Simulation summary

GGA-PBEsol run on Zr2CoPt [Pmc21, no. 26] finished: Debye characteristic temperature from elastic data = 262.5 K
r²SCAN run on (100)-oriented Ru2AlP surface [Cmcm, no. 63], 4.6 Å thin film finished: average nearest-neighbor distance = 2.321 Å, height difference between the highest and lowest nuclei in the film = 3.509 Å, minimum interatomic distance = 2.222 Å
r²SCAN+D3(BJ) run on Ti2Mo2S7Te [P3m1, no. 156], Bi-on-Ti substitution (BiTi) (3-fold site), 1 out of 8 finished: ΔE_sub = 4.6 eV
HSE run on K2As3 [Fmmm, no. 69] finished: theoretical largest spacing between adjacent energy levels near the Fermi level = 0.889 eV, theoretical E_LUMO − E_HOMO = 0.889 eV
GGA-PBEsol run on (11-20)-oriented ZrNbCGe surface [P-3m1, no. 164], 8.1 Å thin film finished: D(E) averaged from about 0.2 eV below to about 0.2 eV above E_F = 0.557 states/eV per atom
BEEF-vdW run on famatinite-type Cu3SbSe4, Mo-on-Sb substitution (MoSb), 1 out of 4 finished: ΔE_sub = 0.0 eV
GGA-PBEsol run on (100)-oriented CsTaSBr4 surface [C2, no. 5], 11.3 Å thin film finished: EA = 4.6 eV
r²SCAN run on Na2Li4W3O12 [P-1] finished: average ε_∞ = 2.531, n_∞ (orientational average) = 1.591